Calculated properties

* InGaZnO4 in P2/m, Al on Ga's site next to N on O's site, Ga and Zn ordered in rows, charge +2, spin 1/2, on the O site with 2 Ga and 2 Zn at a mean 1.99 Å, about Cs symmetry, nucleus: O with 2 Ga at 1.87 to 2.17 Å and 2 Zn at 1.97 to 2.00 Å, 3.29 Å from the atom with the most spin, mean of 2 alike: PBEsol on HSE06 geometries isotropic ¹⁷O hyperfine coupling a -2.49 MHz, axial ¹⁷O hyperfine coupling b (A∥ = a + 2b) -2.87 MHz, quadrupole coupling eQVzz/h of ¹⁷O -2.40 MHz, net spin on the atom (in its Voronoi cell) 0.017 electrons